Calculated properties

HSE06 run on tetragonal YGa2AlN4 in I-4, tetragonal finished: calculated Eg^dir = 3.797 eV
r2SCAN run on rhombohedral Ag2HfCl6 in R-3, rhombohedral finished: calculated Eg^dir = 3.567 eV
vdW-DF-cx run on Y6ScInN8 in P2/m, -1.5% biaxial strain in the (100) plane finished: calculated Eg^dir = 0.388 eV
GLLB-SC run on CdB2O4 in I4/m, -1.2% uniaxial strain along [001] finished: calculated Eg^dir = 5.785 eV